Simulation summary

Formula	Symmetry	System	Functional	Remark	Result
CrB-type YGe	-	r2SCAN structure, axes c < a < b	HSE06 + Boltzmann transport with a constant relaxation time	the same calculation in r2SCAN missed its lab check on Hall coefficients for a constant mean free path; a component's sign depends on the scattering that is assumed; so anisotropic that a polycrystal's value can lie far from the mean	ordinary low-field Hall coefficient RH for B ∥ a at 295 K (negative for electrons) 0.002 ×10⁻¹⁰ m³/C; low-field Hall coefficient R0 for H ∥ b at T = 295 K 5.83 ×10⁻¹⁰ m³/C; initial slope dρ_H/dB of the ordinary Hall resistivity at 295 K for B ∥ c (negative if electron-like) 9.17 ×10⁻¹⁰ m³/C; ordinary RH at 295 K (low-field limit, directional average, negative if electron-like) 5.00 ×10⁻¹⁰ m³/C
clean α-Al2O3(0001) surface	-	ordered monolayer of the carboxylic acid C13H10O2 (R-COOH → RCOO* + H*, R = biphenyl-4-yl, H* on a surface anion), 2.56 molecules per nm², 1 per cell	rev-vdW-DF2	this kind of calculation missed its lab check; such changes were mostly too negative	work function shift relative to the uncoated surface, from the vacuum potential step in the absence of band bending -1.43 eV
gaseous W(CO)4(SMe2)	-	name: tetracarbonyl(dimethyl sulfide)tungsten	ωB97X-D3(BJ)	-	shortest center-to-ligand W-C distance 1.931 Å; longest W(center)–C(ligand) distance 2.045 Å; r(W-S) 2.479 Å; minimum C-W-C angle 87 degrees; θ_max(C–W–C) 173 degrees; smallest C–W–S bond angle 93 degrees
dissociative ionization of gas-phase FeI(CO) by electron impact to give Fe(CO)⁺ + I + 2e⁻	-	-	r²SCAN-D4//ωB97X-D3(BJ)	not checked against measurements	thermochemical threshold at 0 K 10.70 eV
4H-SiC	-	Fe in an interstitial position, 4H polytype, charge +1, spin 3/2, about C3v symmetry, nucleus: Si with 4 C at 1.88 to 1.90 Å, 3.87 Å from the atom with the most spin, mean of 3 alike	HSE06	the isotropic part lacks core polarization	Fermi-contact hyperfine coupling a for silicon-29 -5.50 MHz; anisotropic HF interaction constant b for ²⁹Si (defined by A∥ = a + 2b) -0.56 MHz
initially bare amorphous HfO2, after replacing 5.0 O per nm² by S	-	reaction O(surface) + H2S(g) → S(surface) + H2O(g), 1.20 nm² cell	rev-vdW-DF2//r²SCAN+rVV10	not checked against measurements; a rebuilt layer, which a real surface needn't reach; one patch of a glass that a learned potential made	cumulative average reaction energy up to this coverage, starting from zero 0.19 eV; average ΔE of reaction over the coverage range from 2.5 per nm² to the present coverage 0.46 eV
SiCl4 adsorbate on the clean (0001) surface of rhenium	-	coverage 0.95 per nm², intact	vdW-DF2	the same calculation in r2SCAN+rVV10 missed its lab check; at best metastable, as a reacted form is lower in r2SCAN+rVV10	adsorbate binding energy Eb (more negative = stronger binding) -0.42 eV
pair of neutral Ca and Ta atoms in vacuum	-	lowest electronic state found, relative to the separate atoms	scalar-relativistic PBE0	not checked against measurements	E_int at R = 0.7 Å 611.8 eV; E_int at R = 0.8 Å 366.0 eV; E_int at R = 0.9 Å 224.1 eV
amorphous In-Ga-Zn oxide (In:Ga:Zn = 1:3:6)	-	Ga atom (neighbours O at 1.80, 1.84 and 1.93 Å; H at 1.60 Å; nearest metal Zn at 2.95 Å; 1.6 Å from the defect) at interstitial H (charge -1; as H on metal; nearest metals Ga at 1.6 Å, Zn at 1.9 Å, Zn at 2.6 Å, Ga at 2.7 Å and Ga at 3.1 Å)	LAK on r²SCAN geometries	such values missed their lab check; a learned potential made the glass; usually not the lowest form at this charge	C_Q(⁷¹Ga) -21.9 MHz; η (EFG) 0.61
amorphous InGaZnO4 (a-InGaZnO4)	-	O atom (bonded to 2 In and 1 Ga; 3.90 Å from the defect) at interstitial H (charge +1; as a hydroxyl; nearest metals In at 2.4 Å, In at 2.6 Å, Ga at 2.9 Å, In at 3.0 Å and Ga at 3.1 Å)	r2SCAN	not checked against measurements; a learned potential made the glass; without the cell's charged background, about 0.2 eV higher per unit of positive charge; with the core hole its sign may differ	O 1s XPS binding energy shift (initial-state approximation) referenced to the mean of all O sites in the defect-free film -0.30 eV; initial-state ΔBE(O 1s) vs. the same atom without the defect 0.17 eV
a-In–Ga–Zn–O with cation ratio In:Ga:Zn = 1:3:2	-	O atom (neighbours Ga at 1.93 Å (which has 4 O), Ga at 1.96 Å (3 O), Ga at 2.01 Å (4 O), In at 2.41 Å (5 O); 2.36 Å from the defect) at an O vacancy (charge 0; the missing O was bonded to 3 Ga; nearest metals Ga at 1.4 Å, Ga at 1.7 Å, Ga at 2.1 Å, Ga at 3.5 Å and Ga at 3.5 Å)	r2SCAN	not checked against measurements; a learned potential made the glass; with the core hole its sign may differ	O 1s XPS binding energy shift (initial-state approximation) referenced to the mean of all O sites in the defect-free film 1.01 eV; initial-state ΔBE(O 1s) vs. the same atom without the defect 0.84 eV
non-crystalline SiO2 with 4.1 surface OH groups per square nanometer	-	(2,4-dimethylpentadienyl)(ethylcyclopentadienyl)ruthenium adsorbed on a full inhibitor layer of (dimethylamino)trimethylsilane (bound by SiMe3(NMe2) + H* → SiC3H9* + C2H7N; 2.8 per nm²), 1.45 nm² cell, gas at 10 Pa	transition-state theory on ωB97M-V//r²SCAN+rVV10	not checked against measurements; one patch of a glass that a learned potential made; the slab has a lower form; with estimated vibrations	base-10 logarithm of the equilibrium fractional coverage of the intact adsorbate at 250 °C, without reactions -8.7
zinc blende Si0.5Ge0.5	-	B–vacancy defect pair (B_Si–Va_Si), an ordered alloy, charge -1, Cs symmetry, atom: the defect's B, with 4 Ge as neighbours	r2SCAN	a nearby empty level may soften the modes too much; another spin is lower in r2SCAN	Einstein wavenumber ν̃_E in the stiffest direction with the remaining atoms held fixed 547 cm^-1; Einstein wavenumber along the intermediate principal axis (all other atoms fixed) 532 cm^-1; Einstein-oscillator wavenumber ν̃_E for one atom vibrating along its axis of smallest force constant in an otherwise rigid lattice 464 cm^-1
CuAl	C2/m	Cu vacancy, cell with β = 125°	PBEsol + transition-state theory with r²SCAN vibrations	the same calculation in r2SCAN missed its lab check on diffusion in compounds; the path runs obliquely to this direction	log₁₀ of the defect's own diffusivity parallel to c (cm²/s, not multiplied by defect concentration) at 300 °C -12.7
gaseous SbCl2(OMe)	-	name: dichloro(methoxo)antimony	ωB97M-V//ωB97X-D3(BJ)	-	energy change on structural relaxation of the cation after vertical ionization -0.66 eV
cristobalite-like GeSe2	I-42d	vanadium (V, which isn't a vacancy) on Ge's site	DD-RSH-CAM	-	shortest V–Se bond length, q = -3 2.48 Å; off-center displacement of V (charge state -3) 0.51 Å
fluorinated hexagonal wurtzite (P6_3mc) ZnO(10-10) with 11.9 F/nm²	-	reaction Zn* + 2 F* + 2 CH3SH(g) → Zn vacancy + Zn(SCH3)2(g) + 2 HF(g) at a top Zn atom (originally bonded to 4 F and 1 O), 1.34 nm² cell	rev-vdW-DF2//r²SCAN+rVV10	r2SCAN+rVV10 missed its lab check on which materials etch; the surface is metastable, as it has a lower form	overall reaction energy, normalized per atom removed 1.83 eV
the reaction CH3C(C)CH* → CH3CCH* + C* on Al/Ni-terminated NiAl(110)	-	-	harmonic transition-state theory on rev-vdW-DF2	this method missed its lab check on barriers	lg(k_fwd/s⁻¹) at 200 °C 2.9; lg(k_fwd/s⁻¹) at 300 °C 4.7; lg(k_fwd/s⁻¹) at 400 °C 5.9; common logarithm of the rate constant of the back reaction in s⁻¹ per site, at 300 °C and unit coverages 4.4
W	Im-3m	B at a vacancy trap site, B next to 5 W, including the vacancy's formation, B taken from B2H6 with release of H2	PBEsol on rescaled r²SCAN geometries	not checked against measurements	dissolution energy neglecting zero-point vibrations 2.73 eV; E_sol incl. r2SCAN ZPE 2.36 eV
gaseous Sb(CF3)3	-	name: tris(trifluoromethyl)antimony	ωB97M-V//ωB97X-D3(BJ)	-	energy change on structural relaxation of the cation after vertical ionization -0.72 eV; E(anion, optimized) − E(anion, neutral geometry) -1.11 eV
Si(111)-F surface	-	reaction H2(g) + F* → H* + HF(g) (exchange with a surface group; the two bonds swap partners) at a surface Si atom, 1.15 nm² cell	HSE06-D3(BJ)//r²SCAN+rVV10 with a ωB97M-V cluster correction	not checked against measurements	adsorption energy before reaction (negative if bound) -0.04 eV; reaction energy ΔE, separated reactants → separated products 0.84 eV; E(adsorbed products) − E(separated reactants), before desorption 0.67 eV; E_des (product) 0.17 eV
W in place of one Mo atom 5.0 Å below the Si-terminated tetragonal MoSi2(112) surface	-	-	rev-vdW-DF2	this method missed its lab check on pure metals	W_Mo defect formation energy with chemical potentials from solid W and solid Mo 0.46 eV
O atom loss from gas-phase WOI2⁻ to give WI2⁻	-	-	ωB97M-V//ωB97X-D3(BJ)	not checked against measurements	D(0 K) 7.37 eV
the reaction BF2* → BF* + F* on Ir(111)	-	-	RPBE//rev-vdW-DF2	not checked against measurements	ΔrE for separately adsorbed species 0.73 eV